Simulation summary

| formula | space group | theory | result |
|---|---|---|---|
| monoclinic ordered PI0.5Br0.5Cl3 | Cm | r2SCAN+D4 | volume per atom 33.4 Å³ per atom |
| tetragonal Ba3NiO5 | I4/mcm | r2SCAN meta-GGA | largest site-resolved magnetic moment 1.93 μB; saturation magnetization 0.30 T; magnitude of the spin polarisation P at the Fermi energy 100 %; energy change from FM to the most stable non-FM ordering 7.5 meV per magnetic atom |
| hexagonal Ta2AlB6 | P6/mmm | DFT (PBE) | volume per atom 9.0 Å³ per atom |
| cubic CuCo2S4 (copper cobalt sulfide) | Fd-3m | r2SCAN, from the Fermi surface | ⟨ωp⟩ 2.52 eV |
| Be3P4O13 | P1 | r2SCAN meta-GGA | mass per unit volume 2.40 g/cm^3; signed distance to the hull of all other phases (positive above) 18 meV atom⁻¹; energy of cohesion 5.64 eV/atom |
| monoclinic NbSe2F2 | C2/m | vdW-DF-cx | volume per atom 20.0 Å³ per atom |
| triclinic TlAgO2F2 | P-1 | r2SCAN meta-GGA | mass per unit volume 7.50 g/cm^3; signed distance to the hull of all other phases (positive above) 160 meV atom⁻¹; energy of cohesion 3.00 eV/atom |
| tetragonal Fe6CoGa | P4/mmm | r2SCAN meta-GGA | r2SCAN-calculated anisotropy field Ba 0.3 T; magnetic hardness parameter κ (r2SCAN) 0.26; upper limit of (BH)_max in r2SCAN 446 kJ/m³; magnetisation μ_0M computed with the r²SCAN functional 2.18 T |